At the r2SCAN meta-GGA level, Sc2AuN (Cmcm, orthorhombic) shows a free-carrier plasma energy without interband screening of 3.09 eV, a lowest principal unscreened plasma frequency of 2.02 eV, a lowest bulk plasmon energy of 12.00 eV, a solar absorptance of an opaque sample of 53 %, a VLT (10 nm film) of 37 % and a width of the energy range where the principal components of Re ε differ in sign of 0.00 eV. According to r2SCAN+U, CaMo3(BO3)4 (C2, monoclinic) has a net spin moment of 0.40 μB per atom. According to r2SCAN meta-GGA, Sr2Ge3O8 (P21/c, monoclinic) has an elastic constant C46 of -10.0 GPa. According to r2SCAN meta-GGA, Zr2B (Cmcm, orthorhombic) has an imaginary part of the interband dielectric function at 0.5 eV of 66, an imaginary part of the interband dielectric function at 0.75 eV of 53, an imaginary part of the interband dielectric function at 1 eV of 43, an imaginary part of the interband dielectric function at 1.25 eV of 31, an imaginary part of the interband dielectric function at 1.5 eV of 23 and an imaginary part of the interband dielectric function at 2 eV of 15. According to r2SCAN meta-GGA, Ge2OF5 (C2/m, monoclinic) has a shear modulus of elasticity of 35.9 GPa, an E-modulus of 94.0 GPa, a Poisson coefficient of 0.31, a density of 4.67 g/cc, a B of 78.3 GPa and a universal anisotropy index (5G_V/G_R + K_V/K_R − 6) of 2.0. According to r2SCAN+rVV10, Tl2PbUSe4 (P2/m, monoclinic) has an energy above hull (E_hull) of 0.0 meV atom⁻¹, a cohesive energy E_c of 4.02 eV/atom and a density of 8.06 g/cc. According to r2SCAN meta-GGA, Ba5LaPt4 (C2/m, monoclinic) has a Ba 5d projected DOS at the Fermi level (states/eV per Ba atom) of 0.54, a La 5d projected DOS at the Fermi level (states/eV per La atom) of 0.49, a La 4f projected DOS at the Fermi level (states/eV per La atom) of 0.055 and a Pt 5d projected DOS at the Fermi level (states/eV per Pt atom) of 0.043. At the r2SCAN meta-GGA level, CrAsSe (P213, cubic) shows an As–Se nearest-neighbor distance of 2.43 Å and a Cr–As nearest-neighbor distance of 2.54 Å.